First-principles data

Task: estimate the r2SCAN+rVV10 on rescaled PBEsol geometries result for (0001) cleavage with Al replacing Co atoms at the fracture plane in hexagonal cobalt (No. 194) (4.78 Al per nm² or 1 per 4 primitive cells of the plane, neutral cell, cut between atomic planes 1.98 Å apart) (remark: not checked against measurements).
Answer: Griffith work of fracture after relaxation (both fracture surfaces together) 4.57 J/m2